MnFe2Ni9 (P4/mmm, #123) / MS2 / mean density of states in a window of roughly ±0.4 eV centred on EF: 0.521 states/eV per atom / degree of spin polarisation around EF: -35.19 % / maximum site-projected spin moment: 3.635 Bohr magnetons